With LDA, we obtain for a (110)-oriented surface of MoCoSi (F-43m, cubic) (film 9.7 angstroms in thickness) a magnetic moment per atom of 0.00 μ_B/atom.

Calculations on the (100) surface of Na4InBr5 (I4/m) (9.6 Å film) with PBEsol yield a specific surface energy of 0.16 J m-2.

With PBEsol, we obtain for PtNiCu2 (I-4m2, tetragonal) a bulk modulus of 213 GPa.

Calculations on a nickel substitutional on iron in Ta4FeP (P4/mcc, tetragonal) (1 in every 4 substituted) with HSE06 yield a substitution energy of -1.67 eV.

Calculations on the (110) surface of Y3Cu2Al (P4/mmm) (9.7 Å film) with HSE06 (remark: doubtful: it includes the strain energy of another functional's geometry) yield a specific surface energy of 1.15 J m-2.

Calculations on Al2In3GaN2As4 (Cm, monoclinic) with r²SCAN yield an atomic volume of 20.8 Å³ per atom.

With PBEsol, we obtain for a (001)-oriented surface of CoNi2Al4 (C2/m, monoclinic) (film 12.4 angstroms in thickness) a specific surface energy of 2.49 J m-2.

Calculations on neutral interstitial hydrogen in NiCu3 (I4/mmm, tetragonal) (calculated in a cell of 32 atoms) with HSE06 yield a density of states within about 0.4 eV of the Fermi energy of 0.268 states/eV per atom.